DFT results

Q: What does r2SCAN+rVV10 give for Mg/W co-substituted Hf₀.₅Zr₀.₅O₂ (monoclinic, P21/c) with cation fractions of 6.25% and 6.25%, respectively (cell and ions relaxed to zero stress, single Hf₁₄Zr₁₄Mg₂W₂O₆₄ SQS cell)?
A: The monoclinic angle is 99.2 degrees and the volume per cation site is 34.27 Å³.

Task: estimate the r2SCAN+rVV10 result for Al,H-codoped monoclinic Hf₀.₅Zr₀.₅O₂ (P21/c) with Al on 3.12% of cation sites and H on 1.56% of anion sites (cell and ions relaxed to zero stress, single Zr₁₆Hf₁₅AlO₆₃H SQS cell).
Answer: monoclinic angle 99.3 degrees and volume per cation site 34.60 Å³